Experimentally, HgF2 (Fm-3m) has a cohesive energy of 2.25 eV per atom (heats of formation). HgF2 in Fm-3m was studied in GGA-PBE, where its density equals 8.81 g/cm3, its E_compound − E_competing phases equals 13 meV per atom and its E_coh equals 2.22 eV/atom. Within r²SCAN, indium gallium sulfide (InGaS3) in R3m is found to have a density of 4.11 g/cm3, an E_compound − E_competing phases of 26 meV per atom and an E_coh of 3.59 eV/atom. Within r²SCAN+rVV10, LiMgZr2 in R-3 is found to have a density of 4.13 g/cm3, an E_compound − E_competing phases of 200 meV per atom, an E_coh of 3.68 eV/atom and a total density of states (TDOS) at EF of 0.58 per eV per atom. Within GGA-PBE, ScIr2Ga intermetallic in Fm-3m is found to have a density of 13.51 g/cm3, an E_compound − E_competing phases of -64 meV per atom, an E_coh of 6.13 eV/atom and a total density of states (TDOS) at EF of 0.09 per eV per atom. CsBi2CdO6 in P-1 was studied in r²SCAN+rVV10, where its density equals 6.00 g/cm3, its E_compound − E_competing phases equals 75 meV per atom and its E_coh equals 3.62 eV/atom. As measured, SbTeI (Pnma) has a density of 5.96 g/cm³ (298 K, X-ray). antimony telluride iodide in C2/m was studied in rev-vdW-DF2, where its density equals 5.87 g/cm3. Experiment gives H6 N1 O2 P1 (Cmme) a density of 1.634 g/cm³ (298 K). H6 N1 O2 P1 in Cmme was studied in r²SCAN+D4, where its density equals 1.69 g/cm3 and its E_compound − E_competing phases equals 20 meV per atom. Mn5 O24 S6 in P-1 was studied in r²SCAN, where its density equals 3.14 g/cm3 and its E_coh equals 4.57 eV/atom.